{"formula": "LaScMgZn", "sg": "P4mm", "xc": "DFT-r2SCAN", "optical reflectivity R at 450 nm [%]": 60, "optical reflectivity R at 550 nm [%]": 62, "optical reflectivity R at 633 nm [%]": 63, "optical reflectivity R at 650 nm [%]": 63}
{"formula": "Cu₃Zn", "sg": "Imm2", "xc": "DFT-r2SCAN", "optical reflectivity R at 450 nm [%]": 65, "optical reflectivity R at 550 nm [%]": 78, "optical reflectivity R at 633 nm [%]": 84, "optical reflectivity R at 650 nm [%]": 85}
{"formula": "Hf6SnSb2", "sg": "P-62m", "xc": "DFT-r2SCAN", "optical reflectivity R at 450 nm [%]": 41, "optical reflectivity R at 550 nm [%]": 61, "optical reflectivity R at 633 nm [%]": 62, "optical reflectivity R at 650 nm [%]": 63}
{"formula": "Sr2Au3In4Sn", "sg": "P-4m2", "xc": "DFT-r2SCAN", "optical reflectivity R at 450 nm [%]": 53, "optical reflectivity R at 550 nm [%]": 56, "optical reflectivity R at 633 nm [%]": 62, "optical reflectivity R at 650 nm [%]": 63}
{"formula": "Mg4Pd2Ag3", "sg": "P-3m1", "xc": "DFT-r2SCAN", "optical reflectivity R at 450 nm [%]": 43, "optical reflectivity R at 550 nm [%]": 80, "optical reflectivity R at 633 nm [%]": 90, "optical reflectivity R at 650 nm [%]": 91}
{"formula": "Ge₃Se₄", "sg": "C2/m", "xc": "DFT-r2SCAN", "optical reflectivity R at 450 nm [%]": 45, "optical reflectivity R at 550 nm [%]": 43, "optical reflectivity R at 633 nm [%]": 40, "optical reflectivity R at 650 nm [%]": 39}
{"formula": "Hf₂TiZnN", "sg": "P4/mmm", "xc": "DFT-r2SCAN", "optical reflectivity R at 450 nm [%]": 51, "optical reflectivity R at 550 nm [%]": 48, "optical reflectivity R at 633 nm [%]": 50, "optical reflectivity R at 650 nm [%]": 50}
{"formula": "MnRuPtZn", "sg": "F4̄3m", "xc": "DFT-r2SCAN", "optical reflectivity R at 450 nm [%]": 53, "optical reflectivity R at 550 nm [%]": 53, "optical reflectivity R at 633 nm [%]": 59, "optical reflectivity R at 650 nm [%]": 58}
{"formula": "Ba2Pt4GeAs3", "sg": "P-4m2", "xc": "DFT-r2SCAN", "optical reflectivity R at 450 nm [%]": 36, "optical reflectivity R at 550 nm [%]": 46, "optical reflectivity R at 633 nm [%]": 51, "optical reflectivity R at 650 nm [%]": 51}
{"formula": "NdRh₃Si₂", "sg": "Imma", "xc": "DFT-r2SCAN", "optical reflectivity R at 450 nm [%]": 45, "optical reflectivity R at 550 nm [%]": 55, "optical reflectivity R at 633 nm [%]": 55, "optical reflectivity R at 650 nm [%]": 54}
{"formula": "Zr4NiBi2", "sg": "I4/mcm", "xc": "DFT-r2SCAN", "optical reflectivity R at 450 nm [%]": 42, "optical reflectivity R at 550 nm [%]": 47, "optical reflectivity R at 633 nm [%]": 46, "optical reflectivity R at 650 nm [%]": 46}
{"formula": "Sn₂Bi₂Po₅", "sg": "P3̄m1", "xc": "r2SCAN+rVV10", "optical reflectivity R at 450 nm [%]": 82, "optical reflectivity R at 550 nm [%]": 81, "optical reflectivity R at 633 nm [%]": 79, "optical reflectivity R at 650 nm [%]": 78}